GdCuOTe in P4/nmm was studied in r2SCAN, where its Néel temperature equals 2.8 K, its magnetic transition temperature from mean-field theory (MFT) equals 12 K, its T_CW equals -26 K, its bandwidth of the spin-wave dispersion equals 0.87 meV and its maximum magnon velocity v_max equals 0.21 km s⁻¹.
Mo2TaO6 in P42nm was studied in r²SCAN+U, where its Néel temperature equals 147 K, its magnetic transition temperature from mean-field theory (MFT) equals 274 K, its T_CW equals 99 K, its bandwidth of the spin-wave dispersion equals 101 meV and its maximum magnon velocity v_max equals 9.9 km s⁻¹.
RhSrAsO6 in P312 was studied in r2SCAN, where its Néel temperature equals 24 K, its magnetic transition temperature from mean-field theory (MFT) equals 30 K, its T_CW equals 13 K, its bandwidth of the spin-wave dispersion equals 10 meV, its maximum magnon velocity v_max equals 2.2 km s⁻¹ and its minimum spin-wave velocity equals 1.8 km s⁻¹.
Within r2SCAN, SRO in P21/m is found to have a Néel temperature of 85 K, a magnetic transition temperature from mean-field theory (MFT) of 130 K, a T_CW of 11 K, a bandwidth of the spin-wave dispersion of 52 meV, a maximum magnon velocity v_max of 13 km s⁻¹ and a minimum spin-wave velocity of 5.3 km s⁻¹. As measured, SrRuO3 (perovskite, Pnma) has a Curie-Weiss temperature of 161 K (magnetic susceptibility).